DFT results

- hexagonal La$_{2}$O$_{3}$ [P-3m1], strontium-zirconium pair (SrLa–ZrLa): r²SCAN ΔE relative to the closest pair (lowest found, q = 0, d = 5.45 Å) 0.06 eV, ΔE relative to the closest pair (lowest found, q = 0, d = 5.51 Å) 0.03 eV
- MgO, lithium-vacancy pair (LiMg–VO): r²SCAN ΔE relative to the closest pair (lowest found, q = +1, d = 3.64 Å) 0.68 eV, ΔE relative to the closest pair (lowest found, q = +1, d = 4.7 Å) 0.62 eV
- monoclinic HfO$_{2}$, fluorine-nitrogen pair (FO–NO): r²SCAN ΔE relative to the closest pair (lowest found, q = 0, d = 3.56 Å) 0.13 eV, ΔE relative to the closest pair (lowest found, q = 0, d = 4.03 Å) 0.05 eV, ΔE relative to the closest pair (lowest found, q = 0, d = 4.17 Å) 0.07 eV, ΔE relative to the closest pair (lowest found, q = 0, d = 4.26 Å) -0.02 eV, ΔE relative to the closest pair (lowest found, q = 0, d = 4.61 Å) 0.17 eV, ΔE relative to the closest pair (lowest found, q = 0, d = 4.72 Å) 0.19 eV
- Si, nitrogen-zinc pair (NSi–ZnSi): r²SCAN ΔE relative to the closest pair (lowest found, q = -1, d = 3.85 Å) 1.37 eV, ΔE relative to the closest pair (lowest found, q = -1, d = 4.52 Å) 1.68 eV, ΔE relative to the closest pair (lowest found, q = -1, d = 5.45 Å) 1.70 eV
- 4H-SiC, silicon-titanium pair (SiC–TiSi): r²SCAN ΔE relative to the closest pair (lowest found, q = 0, d = 3.15 Å) -0.16 eV, ΔE relative to the closest pair (lowest found, q = 0, d = 3.61 Å) 0.27 eV, ΔE relative to the closest pair (lowest found, q = 0, d = 4.4 Å) 0.37 eV
- monoclinic ZrO$_{2}$, niobium-vacancy pair (NbZr–VZr): r²SCAN ΔE relative to the closest pair (lowest found, q = -3, d = 4.56 Å) 0.64 eV
- α-Al2O3 [R-3c], Cl on O's site next to F on O's site: r²SCAN ΔE relative to the closest pair (lowest found, q = +2, d = 3.79 Å) 0.41 eV, ΔE relative to the closest pair (lowest found, q = +2, d = 3.96 Å) 0.08 eV, ΔE relative to the closest pair (lowest found, q = +2, d = 4.34 Å) 0.16 eV
- monoclinic HfZrO$_{4}$ [Pc], fluorine-yttrium pair (FO–YHf), atomically ordered alloy: r²SCAN ΔE relative to the closest pair (lowest found, q = 0, d = 3.55 Å) 0.22 eV, ΔE relative to the closest pair (lowest found, q = 0, d = 3.74 Å) 0.22 eV, ΔE relative to the closest pair (lowest found, q = 0, d = 4.45 Å) 0.21 eV, ΔE relative to the closest pair (lowest found, q = 0, d = 4.74 Å) 0.21 eV, ΔE relative to the closest pair (lowest found, q = 0, d = 4.77 Å) 0.25 eV, ΔE relative to the closest pair (lowest found, q = 0, d = 4.81 Å) 0.20 eV